Computed values

3C-carborundum, Pd at an interstitial site (Pd_i); DD-RSH-CAM; distance from the Pd atom to its nearest neighbour, C (charge +2): 1.86 Å; distance from the Pd atom to its nearest neighbour, C (charge +1): 1.96 Å; distance from the Pd atom to its nearest neighbour, C (charge 0): 2.07 Å